Simulation summary

Crystal; Space group; Case; Functional; Remark; Result
cadmium tin oxide Cd3SnO; #221; -; HSE06; -; E_f -0.12 eV/atom
CoPtNi2Si4; Pm; -; r²SCAN; -; volume per atom 12.6 Å³/atom
ordered InP0.25As0.25Sb0.5; #5; -; PET-OMat-S (machine-learned potential); -; bulk modulus K 44 GPa
CoFe8Pt3; P2/m; -; PBEsol; -; net magnetic moment μ 1.94 μ_B/atom
AgAl2AsSe2; #119; -; HSE06; -; calculated energy gap 1.89 eV
Mn3Ir4Ga; Pmmm; -2.4% biaxial strain in the (001) plane; PBEsol+DMFT; -; "maximum long-time d-shell magnetic moment in the paramagnetic phase 2.709 Bohr magnetons; largest equal-time local magnetic moment of any d shell 3.102 Bohr magnetons"
Si9C7; #156; constrained to the Ge9C7 lattice; LDA; doubtful: a control may not isolate what it is meant to, or may not be quite as described; D(E) averaged from about 0.4 eV below to about 0.4 eV above EF 0.176 states/eV per atom
NaTiPO5; #15; -; SevenNet-0+D3(BJ) (machine-learned potential); -; "polycrystalline shear modulus in the Voigt-Reuss-Hill approximation 53.22 GPa; E_VRH 134.3 GPa; ν (Hill average) 0.262; isotropic aggregate VP 7.023 km/s; transverse wave speed cT in a polycrystalline solid 3.990 km/s; Debye temperature ΘD from the average sound velocity 588.7 K"